Simulation summary

[DD-PBE0 on HSE06 geometries] low quartz (SiO2), nearest-neighbor Ga_Si–Ge_Si pair, charge +1, spin 1, about C1 symmetry, nucleus: Ge with 4 O at 1.70 to 1.83 Å, part of the defect, 1.83 Å from the atom with the most spin: ⁷³Ge NQCC (eQV_zz/h) = -60.5 MHz, net spin within the atom's Voronoi cell = -0.010 electrons
[HSE06-D3(BJ)//r2SCAN+rVV10] hydroxylated bixbyite Y2O3(111) (3.1 bridging OH nm⁻²), reaction O-H* + TiCl4 → O-TiCl3* + HCl (first ligand exchange), 1.94 nm² surface cell (remark: r2SCAN+rVV10 missed its lab check on barriers; a lower path may exist; other bonds change too): max(Ej − Ei) over all states i and later states j of the reaction path, including the desorbed state = 1.15 eV
[PBEsol on r2SCAN geometries] IrAl in Pm-3m, Hf diffusion via vacancies, from substitutional Hf on the Ir sublattice plus an Ir vacancy, the most stable pair having Hf on an Al site (remark: not checked against measurements; an upper bound; activation energies built on it missed their lab check): barrier to long-range 3D migration = 4.29 eV, peak energy of the highest impurity–vacancy exchange step, measured from the most strongly bound impurity–vacancy pair = 1.94 eV
[RPBE ΔSCF on r2SCAN+rVV10 geometries] bare NiSi(010), in the setting Pnma, whose b is the shortest axis, S atom (bonded to 4 F, and to 2 Si of the surface) of intact adsorbed SF4, coverage 0.89 per nm² (remark: its lab check passed, but had no case like this; the thin slab distorts; the surface is metastable, as it has a lower form; at best metastable, as a reacted form is lower): S 2p3/2 BE (vs. EF, one-point calibration to experiment) = 166.77 eV
[PBE0-D3(BJ) on r2SCAN+rVV10 geometries] amorphous LaAlO3, one He atom, at one cell's bottleneck, in a ring of 2 Al, 2 La and 4 O atoms, centred 1.83 Å from the nearest atom of the undisturbed glass, closest contact He to O 2.09 Å (remark: not checked against measurements; a learned potential made the glass; the top is approximate, as no saddle converged): permeation barrier (highest point on the lowest-barrier path through the glass, relative to the free gas) = 1.37 eV, bottleneck energy of the easiest diffusion path through the glass, relative to the most stable site = 1.20 eV
[r2SCAN+rVV10] bare (0001) β-Si3N4, surface Si atom (bonded to 3 N, and to F of the adsorbate; 0.4 Å below the adsorbate-free surface's top heavy atom) beside intact adsorbed SF6, adsorbate coverage of 0.67 per nm² (remark: the surface is metastable, as it has a lower form; at best metastable, as a reacted form is lower): min. Si-N bond distance = 1.60 Å, longest Si–N bond length = 1.76 Å, surface–adsorbate Si–F bond length = 1.92 Å
[ωB97M-V with measured sublimation enthalpies] reaction Co(Me-amd)2(g) + 4 O2(g) → Co(s) + 4 CO2(g) + 4 HCN(g) + 7 H2(g), Me-amd: N,N'-dimethylacetamidinate (remark: this method missed its lab check): 298 K reaction enthalpy = -11.47 eV
[LAK on r2SCAN geometries] amorphous indium gallium zinc oxide with an atomic ratio of In:Ga:Zn = 1:1:2, O atom (bonded to 1 In and 3 Zn; 3.79 Å from the defect) at interstitial H (charge -1; as a hydroxyl; nearest metals Ga at 2.3 Å, Zn at 2.4 Å, In at 3.0 Å, Ga at 3.1 Å and In at 3.1 Å) (remark: such values missed their lab check; a learned potential made the glass; it may ionize in a larger cell; metals trap two of the electrons, and in HSE06 such forms are almost never as stable as charge +1): ¹⁷O NMR quadrupolar coupling parameter C_Q = 2.30 MHz
[DD-PBE0] self-trapped holes (a peroxide at charge +2) in amorphous In-Zn oxide (In:Zn = 5:1), within a few Å of an O atom contributing to the VBM, initially fourfold coordinated by In (2.16, 2.16, 2.25, 2.49 Å) (remark: a learned potential made the glass; not checked against measurements, and a related check on crystals missed; one site in one model): (2+/0) transition level below the conduction band = 1.38 eV, (2+/0) transition level above the valence band = 1.28 eV
[B3LYP-D4/C-PCM] the transition state in the aqueous cleavage of the Si-O bond of Si(GeH3)3-OH (a cluster model of SiGe) by H3PO4, 3 further explicit waters, etchant at 1 mol/L, direct path with no adduct; at this point: Si-O forms, Si-O breaks and H transfer: Si–O(leaving group) distance = 1.829 Å, magnitude of the imaginary wavenumber = 386 cm-1, length of the forming Si–O bond = 2.223 Å, bond angle between the attacking and departing groups = 178 °
[ωB97M-V//r2SCAN+rVV10] (100) face of ZnCl2 in the δ phase, reaction Zn(py)* + pyridine(g) → Zn(py)2* (py = pyridine) at a top Zn atom (originally bonded to 4 Cl), 1.82 nm² surface cell (remark: not checked against measurements): ligand uptake energy (negative = exothermic) = -1.00 eV
[r2SCAN meta-GGA] amorphous In-Zn oxide (In:Zn = 2:1), 15 O atoms (those within 4 Å of the defect) at an O vacancy with one H 2.7 Å away (charge -1; as H on metal; the missing O was bonded to 3 In and 1 Zn; the metals nearest to the vacant site are In at 1.5 Å, In at 2.1 Å, Zn at 2.2 Å, In at 2.4 Å and In at 3.7 Å) (remark: not checked against measurements; a learned potential made the glass; it may ionize in a larger cell; metals trap two of the electrons, and in HSE06 such forms are almost never as stable as charge +1; without the cell's charged background, about 0.2 eV higher per unit of positive charge): mean initial-state chemical shift in O 1s binding energy with respect to the same sites in the defect-free host = -0.05 eV
[harmonic transition-state theory on optB88-vdW//rev-vdW-DF2] the reaction Al(CH3CH(CH2)CH3)2(Me-amd)* → Al(CH3CH(CH2)CH3)2* + Me-amd* on Al-terminated NiAl(100), Me-amd: N,N'-dimethylacetamidinate (remark: the same calculation in rev-vdW-DF2 missed its lab check on barriers): 200 °C forward rate constant, log10(k/s⁻¹) = 9.0, 300 °C forward rate constant, log10(k/s⁻¹) = 9.9, 400 °C forward rate constant, log10(k/s⁻¹) = 10.5, log10(k_rev/s⁻¹) at 300 °C, per site at unit coverages = 6.3, base-10 logarithm of the reactive sticking coefficient at 300 °C = 0.0
[harmonic transition-state theory on rev-vdW-DF2] decomposition of SiH3CH3* to CH3* + SiH3* on amidinate-covered Co/Si-terminated CoSi(100) at 1.3 iPr-amd/nm², 1.56 nm² cell, iPr-amd: N,N'-diisopropylacetamidinate (remark: this method missed its lab check on clean surfaces' barriers; the barrier may be too high, as the path starts above the reactants' lowest state): log10(k_rev/s⁻¹) at 300 °C, per site at unit coverages = 2.2, common logarithm of the reaction probability per surface collision from the gas phase at 300 °C, layer blocking not included = -3.6
[HSE06 (partly with r2SCAN force constants) + T-matrix and Boltzmann transport] wurtzite InN, Mo_In, charge +3, defect conc. 1E20 cm-3, w/o free-carrier scattering (remark: the same calculation in r2SCAN missed its lab check on dopants that give free carriers; the defect's scattering is probably a little low; the change in the bonds probably reaches beyond the atoms calculated; from a small supercell, whose images affect the defect strongly): in-plane (⊥ c) lattice thermal conductivity at 300 K = 56.0 W m⁻¹ K⁻¹, κL ∥ c at 300 K = 56.1 W m⁻¹ K⁻¹
[HSE06 on r2SCAN geometries] amorphous oxide of Ga and Zn in the atomic ratio 5:1, Ga atom (bonded to 5 O at 1.87 to 2.18 Å), no defects, quench #5 (remark: such values missed their lab check; a learned potential made the glass): C_Q (e²qQ/h) of ⁷¹Ga = -20.9 MHz
[LAK on r2SCAN geometries] amorphous oxide of In and Ga in the atomic ratio 1:2, O atom (bonded to 2 In and 2 Ga; 3.81 Å from the defect) at interstitial H (charge -1; as a hydroxyl; nearest metals Ga at 2.4 Å, In at 2.8 Å, Ga at 2.9 Å, Ga at 3.1 Å and Ga at 3.4 Å) (remark: such values missed their lab check; a learned potential made the glass; metals trap two of the electrons, and in HSE06 such forms are almost never as stable as charge +1): ¹⁷O NMR quadrupolar coupling parameter C_Q = -2.00 MHz
[harmonic transition-state theory on r2SCAN+rVV10//rev-vdW-DF2] reaction Ru(dmbd)* → Ru(CH3C(CH)C(CH2)CH3)* + H* on Ru/Si-terminated CsCl-type RuSi(110) precovered with 14.4 Si per nm², 0.97 nm² cell, dmbd: 2,3-dimethylbutadiene (remark: the same calculation in rev-vdW-DF2 missed its lab check on clean surfaces' barriers; the barrier may be too high, as the path starts above the reactants' lowest state; the surface itself rearranges; the layer rearranges into a higher form than its reference, and a lower one may exist; the barrier may be too low, as DFT didn't follow the whole path): 200 °C forward rate constant, log10(k/s⁻¹) = -6.6, 300 °C forward rate constant, log10(k/s⁻¹) = -3.2, 400 °C forward rate constant, log10(k/s⁻¹) = -0.9
[harmonic transition-state theory on rev-vdW-DF2] the reaction H2O* → OH* + H* on Si-terminated PtSi(011) (axes b < a < c) precovered with 7.6 O per nm², 1.58 nm² cell (remark: this method missed its lab check on clean surfaces' barriers; the layer has a lower arrangement that the search missed; the surface itself rearranges; counts from the reactant's rearranged layer; may include a further rebuilding of the surface; any barrier to entering the layer is left out; may be too fast, as any rise to the separated fragments isn't counted): common logarithm of the reaction probability per surface collision from the gas phase at 300 °C, layer blocking not included = -0.2
[HSE06 hybrid DFT] interstitial N near the interface of HfO2/SiO2 on Si(001) (model 2), 0.3 Å into the amorphous SiO2 from interface 3, the second interface of SiO2 with HfO2, bonded to 1 Hf + 1 O + 1 Si at charge 0, bonded to 1 O + 2 Si at charge -1 (remark: one site in one model): net spin moment, q = 0 = 1 μB, d_min of the N atom (bond to O, q = 0) = 1.329 Å, intrinsic atomic orbital (IAO) partial charge of N in charge state 0 = -0.36 e, maximum Hirshfeld spin moment on a single atom (N), charge state 0 = 0.56 μB
[PBEsol on HSE06 geometries] m-HfO2, nearest-neighbor S_O–Si_Hf pair, charge +1, spin 1/2, on the O site with 4 Hf at a mean 2.20 Å, about C1 symmetry, nucleus: O with 3 Hf at 2.04 to 2.14 Å, 5.04 Å from the atom with the most spin (remark: this charge is never the stable one): isotropic hyperfine interaction with the oxygen-17 nucleus = -2.87 MHz, axial component of the ¹⁷O hyperfine tensor, (A∥ − A_iso)/2 = -3.86 MHz, ¹⁷O quadrupolar coupling constant CQ = 0.47 MHz, net spin within the atom's Voronoi cell = 0.024 electrons
[HSE06 hybrid DFT] diamond-cubic Ge in Fd-3m, nearest-neighbor V_Ge–O_i pair, N↑ − N↓ equivalent to 0 μB at q = 0 and 1 μB at q = -1 (remark: such barriers missed their lab check, and real ones can be far lower): nonradiative electron capture barrier in the Marcus approximation, charge state 0 before capture = 0.28 eV, activation barrier for capture of a hole at charge -1, Marcus model = 0.11 eV
[PBEsol on HSE06 geometries] cubic In2O3, nearest-neighbor Mg_In–Sn_In pair, charge +1, spin 1/2, on the In site with 6 O at a mean 2.18 Å and the In site with 6 O at a mean 2.19 Å, about C1 symmetry, nucleus: Sn with 6 O at 2.06 to 2.10 Å, part of the defect, 5.13 Å from the atom with the most spin (remark: the isotropic part lacks core polarization): a_iso(¹¹⁹Sn) = 6.26 MHz, anisotropic part (A∥ − a)/2 of the ¹¹⁹Sn hyperfine interaction = -0.28 MHz
[r2SCAN+rVV10//rev-vdW-DF2] elementary step WCl5* → WCl4* + Cl* on the Si termination of tetragonal WSi2(112) at 18.5 nm⁻² W precoverage, surface cell area 1.24 nm² (remark: the same calculation in rev-vdW-DF2 missed its lab check on clean surfaces' barriers; the layer is metastable; the saddle is mainly another motion than the bond's breaking; further bonds break past the saddle): Ea,app (from the gas-phase reactant) = -8.79 eV, coverage-induced shift of the transition-state energy from its clean-surface value, both relative to the gas phase = -5.66 eV
[PW6B95-D3(BJ)//ωB97X-D3(BJ)] gas-phase insertion Ti(CH3)2Cp2 + SiF2 → Ti(SiF2CH3)(CH3)Cp2 (remark: the same calculation in ωB97M-V missed its lab check on activation energies): enthalpy barrier at 298 K with respect to the free reactants on the singlet potential energy surface = -11.9 kJ mol⁻¹
[rev-vdW-DF2 with spin-orbit coupling] bilayer of GaSe-type GaInS2 (S-In-Ga-S from the bottom) on GaSe in AbbA BccB stacking, registry given bottom first, anions in caps, strained to a shared lattice constant a (remark: not checked against measurements): valence band maximum with respect to the top-side vacuum level, at 0.18 of the Γ→K distance = -5.643 eV, layer-resolved VBM weight (layer 1, numbered bottom to top) = 80 %, layer-resolved VBM weight (layer 2, numbered bottom to top) = 20 %, conduction band minimum at Γ relative to the top vacuum level = -4.614 eV, proportion of the conduction-band-edge state localised in layer 1 from the bottom = 13 %, proportion of the conduction-band-edge state localised in layer 2 from the bottom = 87 %
[detailed balance with unit sticking on rev-vdW-DF2] Al(MeCp)I2 adsorbed on Al-terminated D023-ZrAl3(110) (remark: this method missed its lab check on binding energies; some starts fell apart, so it may be short-lived): log₁₀ of the desorption rate coefficient in s⁻¹ at 200 °C = -8.0, log₁₀ of the desorption rate coefficient in s⁻¹ at 300 °C = -3.5, log₁₀ of the desorption rate coefficient in s⁻¹ at 400 °C = -0.4
[HSE06 hybrid DFT] hexagonal La2O3 in P-3m1, Zr on La's site next to interstitial O, charge +2, spin 1/2, about C1 symmetry, nucleus: La with 8 O at 2.30 to 2.88 Å, 2.88 Å from the atom with the most spin: net spin within the atom's Voronoi cell = -0.005 electrons, p contribution to the site's PAW-sphere spin magnetisation = -0.001 electrons, d contribution to the site's PAW-sphere spin magnetisation = -0.003 electrons
[RPBE + harmonic transition-state theory on rescaled r2SCAN geometries and vibrations] RuO2 in P4_2/mnm, Ar interstitial migration, along the slowest direction, in the (001) plane (remark: not checked against measurements; run without spin, though r2SCAN would give the crystal moments; the small cell strains the interstitial, raising its energy; most of the impurity would be trapped at vacancies, so a measured diffusivity would be lower; reaching this path from the most stable site may cost more): log10 of the diffusion coefficient in m²/s at 100 °C = -28.9, log10 of the diffusion coefficient in m²/s at 400 °C = -19.1, log10 of the diffusion coefficient in m²/s at 800 °C = -14.6, diffusion activation energy Q (from the slope of the Arrhenius plot at 400 °C) = 1.61 eV, log₁₀ of the diffusivity prefactor in m²/s at 400 °C = -7.1
[a mean-field microkinetic model on rev-vdW-DF2 (worse than guessing on published processes)] thermal ALD of Ni2Si on Ni-terminated δ-Ni2Si(100) (axes b < a < c) from NiCp(NO), then SiH2Cl2, doses: 10 Pa for 2 s then 100 Pa for 10 s, with 5 s purges (remark: this model missed its lab check; the precursor already loosens a ligand as it lands; the model has no sink for the precursor's carbon, so any that stays limits growth; some by-products' volatility is assumed; self-limited growth, off the film's composition): net Ni growth per cycle at 200 °C = 6.4 atoms/nm², net Si growth per cycle at 200 °C = 12 atoms/nm²
[DD-RSH-CAM] zincblende ZnS, Ti_i (remark: a lower state may be missing; this method missed its lab check on levels): zero-phonon line for hole capture in charge state +1 = 2.60 eV, structural relaxation energy after a defect of charge +1 captures a hole = 0.33 eV, mean phonon energy Eph for capture of a hole by the +1 charge state = 36 meV, lower-bound estimate of the Huang–Rhys parameter S for hole trapping in charge state +1 = 9.2, classical hole capture barrier from the configuration coordinate diagram (initial charge +1) = 3.92 eV, Eem (radiative h⁺ capture, initial charge +1) = 2.27 eV
[HSE06 on r2SCAN geometries] amorphous InGaZnO4 (cooled at 3 K/ps), O atom (bonded to 1 In and 2 Ga; 2.81 Å from the defect) at an O vacancy holding two H (charge +2; as one H on metal and a hydroxyl; the missing O was bonded to 2 In and 2 Zn; nearest metals In at 2.1 Å, In at 2.1 Å, Zn at 2.2 Å, Zn at 2.5 Å and Ga at 3.4 Å) (remark: such values missed their lab check; a learned potential made the glass): ¹⁷O NMR quadrupolar coupling parameter C_Q = 5.78 MHz